Calculations on neodymium ruthenium germanide (NdRuGe) [P4/nmm] with r2SCAN meta-GGA yield an interband ε2 (0.5 eV) of 50, an interband ε2 (0.75 eV) of 23, an interband ε2 (1 eV) of 20, an interband ε2 (1.25 eV) of 21, an interband ε2 (1.5 eV) of 16 and an interband ε2 (2 eV) of 16. Calculations on Sc3Pt2In3 [P-62m] with r2SCAN meta-GGA yield an interband ε2 (3 eV) of 13 and an interband ε2 (5 eV) of 8.7. With r2SCAN meta-GGA, we obtain for RhPd3Pt4 intermetallic [Immm] an interband ε2 (3 eV) of 9.4 and an interband ε2 (5 eV) of 4.6. With r2SCAN meta-GGA, we obtain for Sr2Mg3Al [R-3m] an interband ε2 (3 eV) of 6.6 and an interband ε2 (5 eV) of 2.3. With r2SCAN meta-GGA, we obtain for BaSr2In intermetallic [Immm] an interband ε2 (0.5 eV) of 47, an interband ε2 (0.75 eV) of 30, an interband ε2 (1 eV) of 22, an interband ε2 (1.25 eV) of 16, an interband ε2 (1.5 eV) of 11 and an interband ε2 (2 eV) of 7.4. With r2SCAN meta-GGA, we obtain for In2Ga4Al intermetallic [Cmmm] an interband ε2 (0.5 eV) of 257, an interband ε2 (0.75 eV) of 120, an interband ε2 (1 eV) of 88, an interband ε2 (1.25 eV) of 64, an interband ε2 (1.5 eV) of 41 and an interband ε2 (2 eV) of 14. With r2SCAN+U, we obtain for copper rhodium oxide (CuRhO3) [Cmmm] an interband ε2 (3 eV) of 5.4 and an interband ε2 (5 eV) of 6.3. With r2SCAN meta-GGA, we obtain for WCo3Ni4 [I4/mmm] an interband ε2 (3 eV) of 24 and an interband ε2 (5 eV) of 6.4. Calculations on Rh6In5Al intermetallic [Cmmm] with r2SCAN meta-GGA yield an interband ε2 (0.5 eV) of 19, an interband ε2 (0.75 eV) of 23, an interband ε2 (1 eV) of 20, an interband ε2 (1.25 eV) of 18, an interband ε2 (1.5 eV) of 16 and an interband ε2 (2 eV) of 16. Calculations on Mg5Sn6 intermetallic [C2/m] with r2SCAN meta-GGA yield an interband ε2 (3 eV) of 17 and an interband ε2 (5 eV) of 3.6. With r2SCAN meta-GGA, we obtain for Mg3NbPd12 [P4/mmm] an interband ε2 (0.5 eV) of 87, an interband ε2 (0.75 eV) of 66, an interband ε2 (1 eV) of 35, an interband ε2 (1.25 eV) of 30, an interband ε2 (1.5 eV) of 32 and an interband ε2 (2 eV) of 24. With r2SCAN meta-GGA, we obtain for Au8GaAl2 intermetallic [C2/m] an interband ε2 (3 eV) of 10 and an interband ε2 (5 eV) of 4.5.